[DFT (PBE)] GaN (gallium nitride), +2.4% (10-10) biaxial strain: lattice constant c = 5.370 Å, density = 5.711 g/cm³, mean distance to the nearest neighbour = 1.976 Å, shortest distance from Ga to its first shell of neighbours = 1.976 Å, longest distance from Ga to its first shell of neighbours = 2.011 Å, strain normal to the (10-10) plane = -1.323 %; vs lab value: unstrained GaN (hexagonal, P63mc): a = 3.189, c = 5.182 Å (300 K); unstrained GaN (wurtzite, P63mc): density 6.15 g/cm³
[DFT (PBEsol)] HfTi2N3 (hafnium titanium nitride) in I4/mmm, #139, +1.2% (100) biaxial strain: lattice constant c = 13.14 Å, density = 8.508 g/cm³, mean distance to the nearest neighbour = 2.104 Å, shortest distance from Ti to its first shell of neighbours = 2.072 Å, longest distance from Ti to its first shell of neighbours = 2.297 Å, strain normal to the (100) plane = -0.746 %
[DFT (r2SCAN)] TlSbSe2 in R-3m (remark: doubtful): lattice constant c = 22.75 Å
[DFT (PBEsol)] MnCoPd3Ni3 in P-4m2, +1.5% biaxial strain in the (100) plane: lattice constant c = 7.544 Å, density = 10.10 g/cm³, mean distance to the nearest neighbour = 2.574 Å, shortest distance from Mn to its first shell of neighbours = 2.578 Å, longest distance from Mn to its first shell of neighbours = 2.628 Å, strain normal to the (100) plane = -1.993 %